Simulation summary

At the ωB97M-V/SMD//B3LYP-D4 level, the aqueous cleavage of the Si-O bond of Si-OH at a corner of the cage Si4O6, whose other corners bear H (a cluster model of SiO2) by acid hydrolysis with H3O⁺ (3 further explicit waters, etchant at 1 mol/L, associative path) (remark: this method missed its lab check; probably too high, as the hydronium must stay beside the bond) shows an electronic energy change from the isolated reactants to intermediate 3 (adduct) of -9.5 kJ mol⁻¹, an electronic energy change from the isolated reactants to the fourth TS (cleavage of the silicon–oxygen bond) of -3.7 kJ mol⁻¹ and a ΔE$_{elec}$ of the product complex vs. separated reactants of -33.4 kJ mol⁻¹.